DFT results

crystal  symmetry  case  functional  remark  result
O vacancy near the amorphous SiO2/amorphous InGaZnO4 interface  -  layer: amorphous SiO2, distance from interface 1: 3.2 Å, bonded atoms: 2 Si  r2SCAN  one site in one model; one charge is only metastable; includes a wider rearrangement of the stack; not converged with the cell's size; the same calculation in HSE06 missed its lab check  E_t − E_v (+2/+1), a-InGaZnO4 3.92 eV; E_t − E_v (+2/0), a-InGaZnO4 2.11 eV
diamond cubic silicon  -  Ta_Si defect, spin state with total moment 0 μB for defect charge +1 and 1 μB for defect charge 0  HSE06  such energies were too low in their lab check  vertical photoluminescence energy for electron capture at charge +1 0.28 eV; E_opt (vertical), electron photoionization to the conduction band from charge 0 0.92 eV; vertical photoluminescence energy for hole capture at charge 0 0.22 eV; vertical optical transition energy for hole ionization at q = +1 0.86 eV
gas-phase ion-pair formation e⁻ + SnMe3(CH2tBu) → SnMe3⁻ + CH2tBu⁺ (rearranged) + e⁻  -  -  r2SCAN-D4//ωB97X-D3(BJ)  not checked against measurements  thermochemical threshold E_th(0 K) 7.53 eV
trisilylamine adsorbed on bare Ru(0001)  -  coverage 0.99 per nm², reacted: split into Si3NH6 (on Ru) and 3 × H (on Ru), 3 Si-H bonds opened  vdW-DF2  the same calculation in r2SCAN+rVV10 missed its lab check  reactive adsorption energy relative to the gas-phase molecule (negative = exothermic) -3.55 eV
TaNiB2  Pnma  r2SCAN structure, axes b < a < c  r2SCAN + SOC + Boltzmann transport with a constant mean free path  the same calculation in r2SCAN missed its lab check; a component's sign depends on the scattering that is assumed; so anisotropic that a polycrystal's value can lie far from the mean  ordinary low-field Hall coefficient R_H for B ∥ a at 295 K (negative for electrons) 2.00 ×10⁻¹⁰ m³/C; ordinary low-field Hall coefficient R_H for B ∥ b at 295 K (negative for electrons) 9.22 ×10⁻¹⁰ m³/C; low-field ordinary R_H (295 K, H ∥ c) 0.040 ×10⁻¹⁰ m³/C; directionally averaged low-field Hall coefficient R_0 at T = 295 K 3.75 ×10⁻¹⁰ m³/C
amorphous In-Ga-Zn oxide (In:Ga:Zn = 3:1:1)  -  O atom (bonded to 2 In and 2 Zn; 3.15 Å from the defect) at interstitial H (charge -1; as H on metal; nearest metals Zn at 1.6 Å, Zn at 1.7 Å, In at 2.6 Å, In at 2.7 Å and In at 3.5 Å)  LAK on r2SCAN geometries  such values missed their lab check; a learned potential made the glass; usually not the lowest form at this charge; includes a lasting rearrangement of the glass; the sign means little, as η is near 1  ¹⁷O C_Q 1.98 MHz
Ce-doped polar orthorhombic Hf0.5Zr0.5O2 (Pca2₁) with Ce on 9.38% of cation sites  -  no applied stress, Zr15Hf14Ce3O64 quasirandom supercell (one configuration), homogeneous reversal via polar-spacer layer interchange  r2SCAN+rVV10  another path to the same state is lower  volume per cation at the transition state 36.48 Å³; calculated band gap (at the transition state) 2.44 eV
CH3CHO adsorbed on the Ni/Si termination of NiSi(111)  -  -  r2SCAN+rVV10//rev-vdW-DF2  the same calculation in rev-vdW-DF2 missed its lab check  adsorption energy, with more negative values meaning stronger binding -2.28 eV; formation energy relative to CH4(g), H2O(g) and H2(g) 0.59 eV
clean W(110)  -  MoOF4 adsorbed on a full inhibitor layer of (dimethylamino)trimethylsilane (bound by SiMe3(NMe2) → SiC5H14N* + ½ H2; 2.0 per nm²), surface cell area 1.48 nm², p = 10 Pa  transition-state theory on r2SCAN+rVV10  not checked against measurements; with estimated vibrations  base-10 logarithm of the equilibrium fractional coverage of the intact adsorbate at 400 °C, without reactions -0.2
underdense amorphous InGaZnO4 of density 4.75 g/cm³  -  O atom (bonded to 1 In and 2 Zn; 3.36 Å from the defect) at an O vacancy (charge 0; the missing O was bonded to 1 In and 2 Zn; nearest metals In at 2.0 Å, Zn at 2.2 Å, Zn at 2.6 Å, Ga at 3.1 Å and Ga at 3.3 Å)  r2SCAN  such values missed their lab check; a learned potential made the glass; includes a lasting rearrangement of the glass  ¹⁷O C_Q 4.11 MHz; quadrupole asymmetry parameter η 0.35
an O vacancy near the interface of amorphous Al2O3 on amorphous InGa3Zn2O8  -  1.9 Å into the amorphous Al2O3 from interface 1, at a site bonded to 2 Al + 1 Ga, Fermi level at the VBM of amorphous InGa3Zn2O8, against O2 molecules  HISS  one site in one model; a nearby site is lower; a lower state of another sort isn't counted; a lower structure may be missing; not checked against measurements  defect formation energy in charge state +2 -2.25 eV
lithium- and titanium-codoped wurtzite GaN, with 2.08% and 4.17% of cation sites occupied, respectively  -  cell and ions relaxed to zero stress, single Ga45Ti2LiN48 SQS cell  PBEsol  not checked against measurements  thickness-extensional coupling factor squared, k_t² 1.7 %
monoclinic hafnia  P2_1/c, monoclinic  N_O defect, O sublattice position coordinated by 3 Hf atoms, mean separation 2.08 Å, total spin magnetization 0 μB (charge state +3), 1 μB (charge state +2), metastable state of the +2 defect  HSE06  one charge is never the lowest (negative U); a lower electronic state was found; such values missed their lab check  Franck–Condon shift d_FC in charge state +3, from the geometry of charge state +2 1.93 eV; Franck–Condon shift d_FC in charge state +2, from the geometry of charge state +3 3.93 eV
Ge-doped polar orthorhombic Hf0.5Zr0.5O2 (Pca2₁) with Ge on 6.25% of cation sites  -  (111) layer under equibiaxial strain of -1%, one Hf15Zr15Ge2O64 special quasi-random cell, domain-wall-free switching with interchange of spacer and polar sublayers  r2SCAN+rVV10  -  average displacement of the anions with respect to the cations 0.498 Å; mean effective charge of an anion over its switching displacement -1.93 e
adsorption structure of CO2 on dehydrated a-SiO2 bearing 1.4 free OH nm⁻² and strained, surface-exposed silicon atoms  -  coverage 0.69 per nm², reacted: 1 of its O on 1 Si, its C on 1 O, inserted into a surface bond, and in the surface 1 Si-O bond opened and 1 Si-O bond formed  rev-vdW-DF2//r2SCAN+rVV10  the same calculation in r2SCAN+rVV10 missed its lab check; one small patch, and a learned potential made the glass; the surface is metastable, as it has a lower form; other products may be lower  reactive adsorption energy relative to the gas-phase molecule (negative = exothermic) -0.71 eV
bilayer H-MoTe2 with 3R-type AbA BcB stacking  -  under +2% biaxial strain, stacking listed bottom to top, anions in uppercase  HSE06 on r2SCAN+rVV10 geometries  not checked against measurements  energy splitting of the two highest occupied bands at K 69 meV; electrostatic potential offset Δφ of the upper layer relative to the lower (averaged over atomic positions) -58.8 mV